Calculated properties

[a mean-field microkinetic model on optB88-vdW//rev-vdW-DF2 (worse than guessing on published processes)] thermal ALD of Pt on Pt(111) from Pt(acac)2, then CH3OH, doses: 10 Pa for 2 s then 100 Pa for 10 s, with 5 s purges, acac: acetylacetonate (remark: this model missed its lab check; the model has no sink for the precursor's carbon, so any that stays limits growth; unlimited, CVD-like growth from an endless supply of gas, with solid C favoured): net Pt atom uptake per ALD cycle at 400 °C = 1.6 atoms/nm²